Computed values

When Al1 Fe1 Pt1 Ti1 (F-43m, No. 216) is calculated with r²SCAN, the interband imaginary permittivity ε″ at 3 eV is 19 and the interband imaginary permittivity ε″ at 5 eV is 8.3.
We ran r²SCAN on As1 Pd5 (C2/m, No. 12) and found that its interband imaginary permittivity ε″ at 3 eV is 11 and its interband imaginary permittivity ε″ at 5 eV is 6.3.
When Ca3 Pt2 Zn4 (C2/m, No. 12) is calculated with r²SCAN, the interband imaginary permittivity ε″ at 3 eV is 7.5 and the interband imaginary permittivity ε″ at 5 eV is 4.0.
We ran r²SCAN on S6 Sc1 Y5 (C2/m, No. 12) and found that its interband imaginary permittivity ε″ at 3 eV is 1.1 and its interband imaginary permittivity ε″ at 5 eV is 3.3.
When Ba2 La1 O6 Pt1 (Fm-3m, No. 225) is calculated with r²SCAN, the interband imaginary permittivity ε″ at 0.5 eV is 1.0, the interband imaginary permittivity ε″ at 0.75 eV is 0.22, the interband imaginary permittivity ε″ at 1 eV is 0.40, the interband imaginary permittivity ε″ at 1.25 eV is 0.98, the interband imaginary permittivity ε″ at 1.5 eV is 1.5 and the interband imaginary permittivity ε″ at 2 eV is 0.65.
We ran r²SCAN on Te1 Zr3 (P21/m, No. 11) and found that its interband imaginary permittivity ε″ at 3 eV is 14 and its interband imaginary permittivity ε″ at 5 eV is 9.3.
When As1 Ge2 Te4 (C2/m, No. 12) is calculated with r²SCAN+rVV10, the interband imaginary permittivity ε″ at 3 eV is 16 and the interband imaginary permittivity ε″ at 5 eV is 8.1.
We ran r²SCAN on Mo4 Ta1 W3 (Immm, No. 71) and found that its interband imaginary permittivity ε″ at 0.5 eV is 37, its interband imaginary permittivity ε″ at 0.75 eV is 29, its interband imaginary permittivity ε″ at 1 eV is 28, its interband imaginary permittivity ε″ at 1.25 eV is 30, its interband imaginary permittivity ε″ at 1.5 eV is 31 and its interband imaginary permittivity ε″ at 2 eV is 27.
We ran r²SCAN on Ag1 Ga8 Pd2 (C2/m, No. 12) and found that its interband imaginary permittivity ε″ at 3 eV is 13 and its interband imaginary permittivity ε″ at 5 eV is 4.7.
We ran r²SCAN on Au2 Pt1 Y3 (P4/mmm, No. 123) and found that its interband imaginary permittivity ε″ at 0.5 eV is 60, its interband imaginary permittivity ε″ at 0.75 eV is 30, its interband imaginary permittivity ε″ at 1 eV is 17, its interband imaginary permittivity ε″ at 1.25 eV is 11, its interband imaginary permittivity ε″ at 1.5 eV is 6.7 and its interband imaginary permittivity ε″ at 2 eV is 4.3.
We ran r²SCAN on Ru1 Sc6 Zn5 (Cmmm, No. 65) and found that its interband imaginary permittivity ε″ at 3 eV is 12 and its interband imaginary permittivity ε″ at 5 eV is 8.4.
We ran r²SCAN on Ca2 Ge3 Li1 Pt4 (P-4m2, No. 115) and found that its interband imaginary permittivity ε″ at 0.5 eV is 52, its interband imaginary permittivity ε″ at 0.75 eV is 44, its interband imaginary permittivity ε″ at 1 eV is 27, its interband imaginary permittivity ε″ at 1.25 eV is 28, its interband imaginary permittivity ε″ at 1.5 eV is 24 and its interband imaginary permittivity ε″ at 2 eV is 11.
We ran r²SCAN on PtAu3In2 (C2/m) and found that its interband imaginary permittivity ε″ at 0.5 eV is 134, its interband imaginary permittivity ε″ at 0.75 eV is 85, its interband imaginary permittivity ε″ at 1 eV is 48, its interband imaginary permittivity ε″ at 1.25 eV is 33, its interband imaginary permittivity ε″ at 1.5 eV is 22 and its interband imaginary permittivity ε″ at 2 eV is 13.
When H2 La1 Rh1 (P4/mmm, No. 123) is calculated with r²SCAN, the interband imaginary permittivity ε″ at 3 eV is 9.3 and the interband imaginary permittivity ε″ at 5 eV is 6.4.
When NiRu3P2 (Pmc21) is calculated with r²SCAN, the interband imaginary permittivity ε″ at 0.5 eV is 93, the interband imaginary permittivity ε″ at 0.75 eV is 49, the interband imaginary permittivity ε″ at 1 eV is 42, the interband imaginary permittivity ε″ at 1.25 eV is 30, the interband imaginary permittivity ε″ at 1.5 eV is 26 and the interband imaginary permittivity ε″ at 2 eV is 24.
We ran r²SCAN on Ag2 La2 Si1 Sn1 (P3m1, No. 156) and found that its interband imaginary permittivity ε″ at 0.5 eV is 7.0, its interband imaginary permittivity ε″ at 0.75 eV is 7.4, its interband imaginary permittivity ε″ at 1 eV is 21, its interband imaginary permittivity ε″ at 1.25 eV is 27, its interband imaginary permittivity ε″ at 1.5 eV is 41 and its interband imaginary permittivity ε″ at 2 eV is 18.
When Ca12Pd6Bi (Im-3) is calculated with r²SCAN, the interband imaginary permittivity ε″ at 3 eV is 5.9 and the interband imaginary permittivity ε″ at 5 eV is 3.8.
When Al1 Mg14 Sb1 (Amm2, No. 38) is calculated with r²SCAN, the interband imaginary permittivity ε″ at 3 eV is 4.3 and the interband imaginary permittivity ε″ at 5 eV is 0.97.
When Au2 Ca2 Zn1 (Immm, No. 71) is calculated with r²SCAN, the interband imaginary permittivity ε″ at 3 eV is 4.2 and the interband imaginary permittivity ε″ at 5 eV is 5.2.
We ran r²SCAN+rVV10 on Nb5 S2 (I4/mmm, No. 139) and found that its interband imaginary permittivity ε″ at 0.5 eV is 89, its interband imaginary permittivity ε″ at 0.75 eV is 60, its interband imaginary permittivity ε″ at 1 eV is 39, its interband imaginary permittivity ε″ at 1.25 eV is 37, its interband imaginary permittivity ε″ at 1.5 eV is 34 and its interband imaginary permittivity ε″ at 2 eV is 22.
When Mg1 Nb1 Ru2 (Fm-3m, No. 225) is calculated with r²SCAN, the interband imaginary permittivity ε″ at 3 eV is 40 and the interband imaginary permittivity ε″ at 5 eV is 12.
We ran r²SCAN+rVV10 on Ba1 K8 Se6 (I-42m, No. 121) and found that its interband imaginary permittivity ε″ at 0.5 eV is 0.63, its interband imaginary permittivity ε″ at 0.75 eV is 0.30, its interband imaginary permittivity ε″ at 1 eV is 0.13, its interband imaginary permittivity ε″ at 1.25 eV is 0.07, its interband imaginary permittivity ε″ at 1.5 eV is 0.03 and its interband imaginary permittivity ε″ at 2 eV is 0.02.
We ran r²SCAN on Ge1 Ni3 (Fm-3m, No. 225) and found that its interband imaginary permittivity ε″ at 0.5 eV is 35, its interband imaginary permittivity ε″ at 0.75 eV is 25, its interband imaginary permittivity ε″ at 1 eV is 21, its interband imaginary permittivity ε″ at 1.25 eV is 17, its interband imaginary permittivity ε″ at 1.5 eV is 14 and its interband imaginary permittivity ε″ at 2 eV is 12.
When Ge1 Sc6 Se2 Te3 (C2/m, No. 12) is calculated with r²SCAN, the interband imaginary permittivity ε″ at 3 eV is 6.9 and the interband imaginary permittivity ε″ at 5 eV is 7.9.